Simulation summary

rock-salt MgS (Fm-3m), at 10 GPa by HSE06@PBE → calculated bandgap 4.13 eV